Computed values

Li2 Na1 P1 in Fm$\bar{3}$m was studied in DFT-PBEsol, where its min. optical phonon freq. at Γ (imag. as negative) equals 189.2 cm-1, its average ε$_{∞}$ equals 6.944, its isotropically averaged refractive index n(λ → ∞) equals 2.635 and its birefringence Δn (n$_{e}$ − n$_{o}$) equals 0.000.
Ag2 In2 Mg1 Sr1 in P$\bar{3}$m1 (+4.5% [1$\bar{1}$00]/[0001] shear strain) was studied in DFT-r2SCAN, where its min. optical phonon freq. at Γ (imag. as negative) equals 49.88 cm-1.